With r2SCAN+rVV10, we obtain for Rb4CeNp3S8 (R-3m, rhombohedral) an electron density of states mass of 0.59 m_e, an effective density of conduction states at 300 K of 1.1e+19 per cm³, a distance to the next conduction band of its spin of 0.00 eV, a distance to the conduction bottom of the other spin of 0.42 eV, a hole density of states mass of 16 m_e and an effective density of valence states at 300 K of 1.6e+21 per cm³.

Calculations on C24H20BRb (I-42m, tetragonal) with r2SCAN+rVV10 yield an electron density of states mass of 3.7 m_e, an effective density of conduction states at 300 K of 1.8e+20 per cm³, a distance to the next conduction band of 0.09 eV, a hole mass of 15 m_e, a hole density of states mass of 20 m_e and an effective density of valence states at 300 K of 2.3e+21 per cm³.

With DFT (r2SCAN), we obtain for AgPbF6 (P-1) an electron density of states mass of 20 m_e, an effective density of conduction states at 300 K of 2.2e+21 per cm³, a distance to the next conduction band of its spin of 0.86 eV, a hole mass of 3.3 m_e, a hole density of states mass of 3.2 m_e and an effective density of valence states at 300 K of 1.4e+20 per cm³.

Calculations on Ca2MgAl2Si3O12 (P1) with DFT (r2SCAN) yield an electron density of states mass of 0.46 m_e, an effective density of conduction states at 300 K of 7.8e+18 per cm³, a distance to the next conduction band of 1.71 eV, a hole mass of 13 m_e, a hole density of states mass of 20 m_e and an effective density of valence states at 300 K of 2.3e+21 per cm³.

Calculations on NaPbVF6 (P-31c) with r2SCAN+U yield an electron density of states mass of 23 m_e, an effective density of conduction states at 300 K of 2.7e+21 per cm³, a distance to the next conduction band of its spin of 0.00 eV, a distance to the conduction bottom of the other spin of 1.20 eV, a hole mass of 5.3 m_e and a hole density of states mass of 4.2 m_e.

Calculations on Sr6Pt(CN2)2N3 (P2_12_12, orthorhombic) with DFT (r2SCAN) yield an electron density of states mass of 9.8 m_e, an effective density of conduction states at 300 K of 7.7e+20 per cm³, a distance to the next conduction band of its spin of 0.00 eV, a hole mass of 12 m_e, a hole density of states mass of 7.3 m_e and an effective density of valence states at 300 K of 4.9e+20 per cm³.

With r2SCAN+rVV10, we obtain for C9H10O2 (P2_1, monoclinic) an electron density of states mass of 3.7 m_e, an effective density of conduction states at 300 K of 1.8e+20 per cm³, a distance to the next conduction band of 0.01 eV, a hole mass of 3.4 m_e, a hole density of states mass of 6.3 m_e and an effective density of valence states at 300 K of 4e+20 per cm³.

Calculations on Na2MgCo3O8 (C2/m, monoclinic) with r2SCAN+U yield an electron density of states mass of 1.0 m_e, an effective density of conduction states at 300 K of 2.7e+19 per cm³, a distance to the next conduction band of its spin of 0.28 eV, a distance to the conduction bottom of the other spin of 0.13 eV, a hole mass of 5.6 m_e and a hole density of states mass of 6.1 m_e.

With DFT (r2SCAN), we obtain for Li2BaSe2 (I4/mmm, tetragonal) an electron density of states mass of 1.3 m_e, an effective density of conduction states at 300 K of 3.7e+19 per cm³, a distance to the next conduction band of 0.54 eV, a hole mass of 0.85 m_e, a hole density of states mass of 1.1 m_e and an effective density of valence states at 300 K of 3.1e+19 per cm³.

Calculations on Sr2ZnTe2F2 (P-4m2, tetragonal) with DFT (r2SCAN) yield an electron density of states mass of 0.29 m_e, an effective density of conduction states at 300 K of 3.9e+18 per cm³, a distance to the next conduction band of 0.39 eV, a hole mass of 0.87 m_e, a hole density of states mass of 11 m_e and an effective density of valence states at 300 K of 8.6e+20 per cm³.

Calculations on LaSbO4 (P2_1/c, monoclinic) with DFT (r2SCAN) yield an electron density of states mass of 0.55 m_e, an effective density of conduction states at 300 K of 1e+19 per cm³, a distance to the next conduction band of 0.64 eV, a hole mass of 2.5 m_e, a hole density of states mass of 2.5 m_e and an effective density of valence states at 300 K of 9.7e+19 per cm³.

Calculations on Sr3ZnPdO6 (R-3c, rhombohedral) with DFT (r2SCAN) yield an electron density of states mass of 22 m_e, an effective density of conduction states at 300 K of 2.5e+21 per cm³, a distance to the next conduction band of 0.00 eV, a hole mass of 2.4 m_e, a hole density of states mass of 5.1 m_e and an effective density of valence states at 300 K of 2.9e+20 per cm³.